DFT results

Compound; Space group; System; Theory; Result
Pt7Ni2; P-31m; biaxial ε∥ = +1.6%, (11-20) plane; PBEsol+DMFT; "largest lasting magnetic moment of any d shell in the paramagnetic regime 0.589 μB; maximum instantaneous local moment of a d shell 1.067 μB; quasiparticle mass renormalisation 1.570"
SiSSe; Cc; keeping the GeSSe lattice; HSE12s; calculated minimum direct band gap 3.844 eV